Simulation summary

Formula	Symmetry	System	Method	Remark	Result
Sn2Al3RhSc3	P-62m	-	r²SCAN	doubtful	density of states within about 0.2 eV of the Fermi energy 0.292 states/eV per atom
Nb5W4Mo	P4/mmm	(110) surface, 9.1 Å film	r²SCAN	-	specific surface energy 2.83 J/m2